Calculated properties

According to HSE06, monoclinic Ba1 Rb2 Se4 Th1 in P2/m has a calculated bandgap energy of 2.77 eV.
At the r2SCAN+D4 level, monoclinic Mg1 O4 S4 Zn7 in Cm shows an ε_∞ (isotropic average) of 4.881 and a polarization-averaged long-wavelength refractive index of 2.209.
At the r2SCAN+SOC level, tetragonal Ag1 Ba1 Ga1 Ge2 in I-4m2 shows a ΔE_f of -0.39 eV per atom.
At the r²SCAN level, tetragonal Cu2 Rh1 Sc1 in I4/mmm shows a cell length a of 3.675 Å, a c-axis length of 8.249 Å, a density ρ of 8.197 g/cm3 and an avg. NN distance r_NN of 2.599 Å.
At the r²SCAN level, monoclinic Ag1 Au1 Ba1 Ge1 Sn1 in C2 shows a ΔE_f of -0.48 eV per atom.
At the r²SCAN level, orthorhombic Ga3 Ir1 La1 in Fmm2 shows an electronic DOS in a window of about ±0.4 eV centered on the Fermi energy of 0.530 states/eV per atom.
At the r²SCAN level, TiNi2 in Cmcm (+2% uniaxial strain along [010]) (remark: doubtful: the average over energy may be far from the value at the Fermi level itself, and can even change the other way) shows an electronic DOS in a window of about ±0.2 eV centered on the Fermi energy of 0.853 states/eV per atom.
According to GGA-PBEsol, Sr2MgBN3 in P4/mmm has a harmonic average of the effective mass of holes over crystal directions of 0.892 m_0, a G_Hill of 24.43 GPa, a VRH-averaged elastic modulus E of 66.45 GPa, a single-crystal elastic constant C11 of 163.1 GPa and a single-crystal elastic constant C12 of 28.81 GPa.
According to HISS, Cd2MnTe3 in P63mc (remark: not the ground state) has a calculated bandgap energy of 1.97 eV.
According to LAK, tetragonal ordered Ge0.5Si0.5O2 in I4_1md (+2% uniaxial deformation along [110], cell otherwise fixed) has a calculated direct gap E_g,dir of 4.170 eV.
At the HSE06 level, tetragonal In1 Rh2 Zn1 in P4/mmm (under biaxial strain of -2% in the (110) plane) shows an atomic volume of 14.5 Å³/atom.
According to HSE06, orthorhombic Ni1 Ru1 Y2 Zn1 in Imm2 (under biaxial strain of -1% in the (001) plane) has an atomic volume of 18.9 Å³/atom.
According to rVV10, monoclinic Pt2 S2 Se4 Zr1 in C2/m (remark: without LO-TO splitting) has a highest optical phonon frequency at Γ of 296 cm^-1.
At the r²SCAN level, Nb5Zn in P-62m (remark: without LO-TO splitting) shows a highest optical phonon frequency at Γ of 231 cm^-1.
At the r²SCAN level, tetragonal Cu1 In5 Y1 in P4/mmm shows an atomic volume of 23.1 Å³/atom.
According to HSE06, rhombohedral Cd4 Mg1 Se2 Te3 in R3m (at 4 GPa) has a calculated direct gap E_g,dir of 1.340 eV.